Computed values

[r²SCAN+U] tetragonal BaYFe2O5 (space group P4/mmm): VB1–VB2 splitting in the spin channel of the VBM = 1.48 eV
[r²SCAN] monoclinic Li3Al2RhO6 (space group C2/m): principal component of the electric field gradient at the aluminum site = 0.44 ×10²¹ V/m², asymmetry parameter η of the Al EFG tensor = 0.34, abs(C_Q) for Al = 1.56 MHz, highest zero-field quadrupole resonance frequency of the Al nuclei = 0.457 MHz, principal component of the electric field gradient at the rhodium site = -3.09 ×10²¹ V/m², asymmetry parameter η of the Rh EFG tensor = 0.19
[r²SCAN] monoclinic Ca3Pt4Ga2 (space group C2/m): E_f = -0.97 eV/atom
[r²SCAN+U] Cr6O11 (space group P-1): density of states at the Fermi energy = 0.28 per eV per atom